Compound  Symmetry  Case  Theory  Remark  Result
the aqueous equilibrium [SbF(OH)5]⁻ + HF ⇌ [SbF2(OH)4]⁻ + H2O  -  -  DLPNO-CCSD(T)/CBS//B3LYP-D4 plus ωB97M-V/SMD solvation with no outer waters  not checked against measurements, and ωB97M-V/SMD's mean absolute error on binding constants is 8.1 log units  log10 of the equilibrium constant at 25 °C 7.4
ZnO (space group P63mc) doped with 2.6×10²¹ cm⁻³ S (6.25% of the O sublattice)  -  periodically repeated neutral dopants, lattice constants fixed at the undoped r2SCAN values, no SOC  LAK on r2SCAN geometries  not checked against measurements  band velocity relative to the undoped band's (corrected for the array's band folding, conduction band, at the level that one electron per dopant would reach) 1.02; spectral weight kept by the unfolded band (conduction band, at the level that one electron per dopant would reach) 92 %; share of the band on S (conduction band, at the level that one electron per dopant would reach) 2.6 %; share of the band on the replaced atom before doping (conduction band, at the level that one electron per dopant would reach) 3.5 %
adsorbate-free Ru(0001) surface  -  ordered monolayer of the amine C6H7N (R-NH2 → RNH2*, R = phenyl)  optB88-vdW on rev-vdW-DF2 geometries  not checked against measurements; a small difference, which magnifies errors  reaction energy per added molecule (on going from 3.17 to 3.97 per nm², negative if favourable) -1.0 eV
monoclinic ZrO2  P2_1/c  substitutional As on the O site, charge -1, on the O site with 3 Zr at 2.05 to 2.16 Å, atom: O with 3 Zr at 2.09 to 2.20 Å and 1 O at 2.67 Å, 2.7 Å from the defect  r2SCAN ΔSCF  such values missed their lab check  core-level O 1s binding-energy shift (relative to the same site in the perfect crystal) -0.65 eV; core-level O 1s binding-energy shift (relative to the mean over O's sites in the perfect crystal) -0.88 eV; initial-state part of the O 1s shift (relative to the same site in the perfect crystal) -0.43 eV; final-state (screening) part of the O 1s shift (relative to the same site in the perfect crystal) -0.22 eV